* NbWCr<sub>2</sub> (Fm-3m, #225): DFT (PBEsol) lowest ω<sub>opt</sub>(Γ) (< 0 if imaginary) 205.6 cm^-1
* NbNO<sub>2</sub>F<sub>6</sub> (C2/m, #12): SevenNet-l3i5+D3(BJ) (machine-learned potential) (remark: doubtful: it relaxed to a cell whose proportions differ from the given one's by over 8%) lowest ω<sub>opt</sub>(Γ) (< 0 if imaginary) 37.15 cm^-1
* CaBi2GeO6 (R3): SevenNet-0 (machine-learned potential) lowest ω<sub>opt</sub>(Γ) (< 0 if imaginary) 76.92 cm^-1
* Bi<sub>3</sub>RuSc<sub>2</sub>O<sub>9</sub> (P-3m1, #164): DFT (PBEsol) lowest ω<sub>opt</sub>(Γ) (< 0 if imaginary) -201.0 cm^-1